Computed values

| Crystal | Symmetry | System | Functional | Remark | Result |
|---|---|---|---|---|---|
| otherwise adsorbate-free AlSb(110) surface | - | reaction Cl* + H* → HCl(g) (recombinative desorption) at two bonded surface atoms (Al-Cl and Sb-H), 1.61 nm² supercell | transition-state theory on rev-vdW-DF2//r2SCAN+rVV10 | r2SCAN+rVV10 missed its lab check on barriers; the products lie above the transition state | log10[k(400 °C)/s⁻¹] 3.5; log10[k(550 °C)/s⁻¹] 5.3; log10[k(700 °C)/s⁻¹] 6.5 |
| a-In-Zn-O (cation ratio In:Zn = 1:5) | - | O atom (neighbours Zn at 1.90 Å (which has 4 O), Zn at 1.93 Å (4 O), Zn at 1.95 Å (4 O), Zn at 1.97 Å (4 O)), quenched structure 5, no defects, broadening of 1 eV, energy axis shifted so the ZnO peak matches experiment | LAK with a full core hole on r2SCAN geometries | not checked against measurements; a learned potential made the glass | σ$_{peak}$ (O K-edge absorption, 1st of 3 peaks) 0.95 Mb; O K-edge absorption cross section at the 2nd of 3 peaks 0.49 Mb; O K-edge NEXAFS cross section at the 3rd of 3 maxima 0.51 Mb |
| reaction Rh(Me-amd)(CO)* → Rh(Me-amd)* + CO* on Si-terminated MnP-type RhSi(011) (axes b < a < c) precovered with 15.2 Si per nm² | - | 1.58 nm² cell, Me-amd: N,N'-dimethylacetamidinate | harmonic transition-state theory on rev-vdW-DF2 | this method missed its lab check on clean surfaces' barriers; the surface itself rearranges; the barrier may be far too high, as the path may not begin at the reactant's lowest pose | log10 of the backward rate constant in site⁻¹ s⁻¹ at 300 °C and unit coverages 11.0 |
| aqueous conversion of [Bi(C2O4)2(H2O)4]⁻ (dodecahedral, singlet, ligand bound by 4 carboxyl O) to [Bi(C2O4)2(H2O)2]⁻ (pentagonal pyramidal, singlet, ligand bound by 4 carboxyl O) | - | balanced by liquid water; ligand, in any protonation state: oxalate | ωB97M-V/SMD//B3LYP-D4 with 12 explicit outer waters and a learned potential's vibrations | not checked against measurements; unsure by about 10 kJ/mol | standard Gibbs free energy change at 25 °C 8.0 kJ/mol |
| Si2N2O | Cmc21 | Co on Si's site, charge 0, spin 5/2, about C1 symmetry, nucleus: Co with 1 O at 1.78 Å and 3 N at 1.81 to 1.84 Å, part of the defect and with the most spin | PBEsol on HSE06 geometries | not checked against measurements | C$_{Q}$(⁵⁹Co) 29.6 MHz |
| a-In-Ga-O (cation ratio In:Ga = 1:1) | - | Ga atom (bonded to 4 O and 1 H; to 5 O without the defect; 2.07 Å from the defect) at an O vacancy holding one H (charge +1; as H on metal; the missing O was bonded to 2 In and 2 Ga; nearest metals Ga at 2.1 Å, In at 2.2 Å, Ga at 2.4 Å, In at 2.9 Å and In at 3.4 Å) | HSE06 on r2SCAN geometries | such values missed their lab check; a learned potential made the glass; the structure isn't a minimum in HSE06 | C_Q (e²qQ/h) of ⁷¹Ga 18.1 MHz |
| rutile GeO2 | P42/mnm | Hg on Ge's site, net spin 2 μB at charge 0 and 1 μB at charge -1 | HISS | from an extrapolated curve; such barriers missed their lab check, and real ones can be far lower | classical electron-capture energy barrier from the crossing of the configuration-coordinate curves, initial charge 0 0.96 eV |
| a-In-Zn-O (cation ratio In:Zn = 2:1) | - | Zn atom (bonded to 5 O; 3.31 Å from the defect) at an O vacancy holding one H (charge -1; as H on metal; the missing O was bonded to 3 In; nearest metals In at 1.7 Å, In at 2.3 Å, In at 2.5 Å, In at 3.0 Å and In at 3.0 Å) | DFT (r2SCAN) | such values missed their lab check; a learned potential made the glass; the structure isn't a minimum in HSE06; it may ionize in a larger cell; metals trap two of the electrons, and in HSE06 such forms are almost never as stable as charge +1 | zinc-67 quadrupolar coupling C_Q -19.1 MHz; asymmetry η$_{Q}$ of the quadrupole coupling tensor 0.64 |
| reaction Si3H8* → SiH3SiH2* + SiH3* on Si-terminated PtSi(011) (axes b < a < c) precovered with 15.8 Si per nm² | - | supercell area of 1.58 nm² | optB88-vdW//rev-vdW-DF2 | the same calculation in rev-vdW-DF2 missed its lab check on clean surfaces' barriers; the surface itself rearranges; the layer rearranges into a lower form than its reference; the search may have missed a lower arrangement of the layer | E$_{TS}$ − E(separately adsorbed products) 2.72 eV |
| amorphous Ga2O3 | - | O atom (of a hydroxyl; neighbours Ga at 1.88 Å (which has 4 O), Ga at 1.88 Å (5 O); H at 1.015 Å; 1.01 Å from the defect) at interstitial H (charge -1; as a hydroxyl; nearest metals Ga at 2.4 Å, Ga at 2.4 Å, Ga at 2.5 Å, Ga at 3.0 Å and Ga at 3.2 Å) | r2SCAN ΔSCF | a learned potential made the glass; metals trap two of the electrons; without the cell's charged background, about 0.2 eV higher per unit of positive charge | O 1s binding energy relative to the average for oxygen in the defect-free film 1.47 eV |
| a-Ga-Zn-O (cation ratio Ga:Zn = 2:1) | - | Ga atom (bonded to 4 O; 3.26 Å from the defect) at interstitial H (charge -1; as H on metal; nearest metals Ga at 1.6 Å, Zn at 1.8 Å, Ga at 2.9 Å, Ga at 3.2 Å and Zn at 3.2 Å) | LAK on r2SCAN geometries | such values missed their lab check; a learned potential made the glass; usually not the lowest form at this charge | C_Q (e²qQ/h) of ⁷¹Ga 9.7 MHz |
| ferroelectric o-phase (Pca21) Hf$_{0.5}$Zr$_{0.5}$O$_{2}$ (001) layer between two grounded Mo (110) contacts | - | 8 cation planes thick, ordered alloy, bcc Mo strained to fit the film, abrupt single-domain model, polarization relative to cubic fluorite, Nb replacing the metal in the top electrode's first plane, P pointing toward the top interface | LDA on r2SCAN+rVV10 geometries | not checked against measurements | E$_{⊥}$ in the film (normal to the film plane, negative if opposing P) -1.8 MV/cm |
| Ta$_{4}$N$_{5}$ | #87 | Sn$_{i}$ migration | PBEsol on r2SCAN geometries | not checked against measurements | diffusion barrier along [001] 4.79 eV; upper bound on the 3D migration barrier 5.41 eV; dissolution energy of Sn at the rate-limiting saddle point (reference: bulk tin) 10.19 eV |
| a free-standing (10-10) film of 6 cation layers cut from wurtzite (P63mc) AlN | - | 3×2 cell, bare, doped with 1 Sc for Al per 92 Å² cell, dopants in the second cation layer | PBEsol on r2SCAN+rVV10 geometries | not checked against measurements | solution energy (taking up rock-salt ScN and giving off wurtzite AlN) 1.132 eV per Sc; doping-induced change in the vacuum level difference (dopant-side surface minus opposite surface) -0.11 eV |
| 2H-AlN | - | Zr-vacancy pair (Zr$_{Al}$–Va$_{N}$), charge -1, spin 1/2, about Cs symmetry, nucleus: Al with 4 N at 1.87 to 1.90 Å, 5.3 Å from the atom with the most spin, mean of 2 alike | DD-PBE0 on HSE06 geometries | - | Voronoi atomic spin population ρ 0.010 electrons |
| single Nb atom on bicrystalline freestanding monolayer h-BN, 21.8° tilt boundary, 5-7 ring structure with N-N bonds | - | - | rev-vdW-DF2 on r2SCAN+rVV10 geometries | not checked against measurements; the highest hop lies on one face, not in the crossing | trans-sheet penetration energy barrier measured from the deepest adsorption or binding site 3.74 eV |
| IrSi | #62 | Si-site Pt | DFT (r2SCAN) | not checked against measurements | dissolution energy of Pt with elemental bulk Pt and Si as reference states 3.00 eV |
| amorphous oxide with a metal composition of In:Ga:Zn = 3:2:1 | - | O atom (bonded to 2 In, 1 Ga and 1 Zn; 3.25 Å from the defect) at interstitial H (charge -1; as a hydroxyl; nearest metals Ga at 2.3 Å, Ga at 2.6 Å, Zn at 2.6 Å, Ga at 2.7 Å and In at 2.9 Å) | DFT (r2SCAN) | not checked against measurements; a learned potential made the glass; it may ionize in a larger cell; metals trap two of the electrons, and in HSE06 such forms are almost never as stable as charge +1; without the cell's charged background, about 0.2 eV higher per unit of positive charge; with the core hole its sign may differ | initial-state contribution to the O 1s binding energy shift from the average over O atoms in the defect-free film 0.12 eV; O 1s binding energy shift in the initial-state approximation, relative to the same atom without the defect -0.56 eV |
| atomic Cl adsorbed on Ni/Si-terminated NiSi(111) precovered with 1.9 (EtCp) per nm² | - | supercell area of 1.54 nm² | RPBE//rev-vdW-DF2 | the same calculation in rev-vdW-DF2 missed its lab check on clean surfaces | E$_{ad}$ (negative = bound) -3.55 eV |
| V | #229 | decohesion between adjacent (100) planes, fracture between adjacent planes of atoms initially 1.49 Å apart | DFT (r2SCAN) | r2SCAN probably overstates the clean faces' magnetism | cohesive stress at a rigid separation of 0.15 Å 13.8 GPa; cohesive stress at a rigid separation of 0.3 Å 23.4 GPa; cohesive stress at a rigid separation of 0.45 Å 26.3 GPa; cohesive stress at a rigid separation of 0.6 Å 25.5 GPa; cohesive stress at a rigid separation of 0.8 Å 26.4 GPa; cohesive stress at a rigid separation of 0.84 Å 26.3 GPa |
| reaction Al(N(CH3)2)2I* → Al(N(CH3)2)I* + N(CH3)2* on Al/Cu-terminated η2-CuAl(001) (axes b < c < a) | - | - | r2SCAN+rVV10//rev-vdW-DF2 | the same calculation in rev-vdW-DF2 missed its lab check; the barrier may be too low, as DFT didn't follow the whole path | reaction barrier measured from the adsorbed reactant 1.11 eV; transition-state energy relative to the gas-phase reactant -2.29 eV |
| bare Mo(110) slab | - | O atom (bonded to H and P; one of 2 alike) of intact adsorbed BuPO3H2, coverage 0.65 × 10¹⁴ cm⁻² | r2SCAN ΔSCF on r2SCAN+rVV10 geometries | its lab check passed, but had no case like this | O 1s BE (vs. E$_{F}$, one-point calibration to experiment) 533.27 eV |
| amorphous oxide with a metal composition of In:Ga:Zn = 2:1:3 | - | O atom (bonded to 1 In and 3 Zn; 3.68 Å from the defect) at interstitial H (charge -1; as H on metal; nearest metals Zn at 1.6 Å, Zn at 1.7 Å, Ga at 2.5 Å, Zn at 2.5 Å and Ga at 3.0 Å) | DFT (r2SCAN) | such values missed their lab check; a learned potential made the glass; usually not the lowest form at this charge | ¹⁷O quadrupole coupling C_Q (eQV_zz/h) 1.87 MHz; asymmetry η$_{Q}$ of the quadrupole coupling tensor 0.53 |
| Ga$_{7}$AlAs$_{8}$ | #216 | Ga-site Zr, ordered alloy, 24g Wyckoff site, 4-fold As coordination, average bond length 2.46 Å | r2SCAN with HSE06 band edges | spin-orbit coupling matters here, and is left out; less sure for a partly filled d or f shell; this method missed its lab check | donor level (+/0) above E$_{v}$ 1.09 eV; donor level (+/0) below E$_{c}$ 0.39 eV |
| atomic Cl on the ferromagnetic Ni(111) surface | - | 2.1 Cl atoms/nm², most stable site | r2SCAN+rVV10 on rescaled rev-vdW-DF2 geometries | the same calculation in rev-vdW-DF2 missed its lab check on pure metals | E$_{ads}$ of Cl vs. HCl(g) − ½ H$_{2}$(g), negative if exothermic -1.59 eV |
| free-standing (010) slab of polar orthorhombic (Pca21) ZrO$_{2}$ with 6 cation layers | - | polar axis c, 2×1 cell, bare, 2 Gd for Zr and 1 O vacancy per 54 Å² cell, dopants in the middle layers | LDA on r2SCAN+rVV10 geometries | not checked against measurements; the doped film is only metastable; includes a rearrangement of a face | E$_{sol}$ (from bixbyite Gd$_{2}$O$_{3}$, releasing m-ZrO$_{2}$) -0.285 eV per Gd; magnitude of the doping-induced change in the vacuum-level step 0.08 eV |
| gaseous NbPhF4 | - | name: tetrafluoro(phenyl)niobium | binary-encounter-Bethe (BEB) theory on Hartree-Fock orbitals with an ωB97M-V threshold | not checked against measurements | peak electron-impact total ionization cross section (TICS) 18.1 Å²; electron energy at the ionization cross section maximum 93 eV |
| a-In-Zn-O (cation ratio In:Zn = 5:1) | - | In atom (neighbours O at 2.05, 2.18, 2.18, 2.18 and 2.41 Å; nearest metal Zn at 3.18 Å; 6.72 Å from the defect) at an O vacancy holding one H (charge 0; as H on metal; the missing O was bonded to 3 In; nearest metals In at 2.1 Å, In at 2.1 Å, In at 2.2 Å, In at 3.1 Å and Zn at 3.5 Å) | DFT (r2SCAN) | a learned potential made the glass; the structure isn't a minimum in HSE06; it may ionize in a larger cell; this form is never the stable one in HSE06 | s-orbital spin population in the atom's PAW sphere 0.005 electrons; p contribution to the atom's net spin in its projector augmented-wave (PAW) sphere 0.002 electrons; on-site d spin population (PAW sphere) 0.001 electrons |
| zinc-blende InP | - | P-S pair (P$_{In}$–S$_{P}$), +1 charge state, C_3v configuration | HSE06 at r2SCAN's lattice | further local modes may be missing | interatomic distance d_P–P from the defect P, averaged over 3 adjacent P atoms (single-k-point calculation, 64-site supercell) 2.267 Å; ⟨d(S–In)⟩ (defect S, 3 neighbors, 64-site cell, 1 k-point) 2.516 Å |
| gaseous Cu(allyl)⁻ | - | doublet, anion of: (allyl)copper | ωB97X-D3(BJ) | - | shortest Cu–C bond length (central atom to ligand) 2.010 Å; longest center-to-ligand Cu–C distance 3.787 Å |
| SiO$_{2}$ | #152 | (10$\bar{1}$0) surface, α-quartz structure, 17.0 Å slab, a corrugated cut whose sides interlock by 1.15 Å, with O outermost on both sides, reconstructed in a cell of 7.31 × 7.31 Å at 96°, on one of the slab's two faces, for the Si atom 0.84 Å below the outermost atom | DFT (r2SCAN) | the slab may have begun to change phase, so it may depend on the thickness; may depend on the slab's thickness | net Bader charge 3.25 e; d$_{min}$(Si-O) 1.623 Å |
| GaN (P63mc) with Ti on 6.25% of the Ga sites (2.7×10²¹ cm⁻³) | - | periodic array of neutral dopants, at the undoped r2SCAN lattice, site symmetry m, no spin-orbit coupling | DFT (r2SCAN) | not checked against measurements; another form is close in energy, and other methods may prefer it; dopant states pin the Fermi level, so the carrier count is an estimate | valence-band shift ΔE$_{v}$ relative to the undoped crystal, aligned at the host cores -0.107 eV; spectral weight retained by the valence band edge 86 %; Ti-projected weight of the valence-band edge 0.7 %; difference in valence band edge energy between spin channels (minority minus majority) 0.005 eV; host-core-aligned shift of the conduction band minimum (CBM) with doping 0.091 eV; CBM spectral weight 96 % |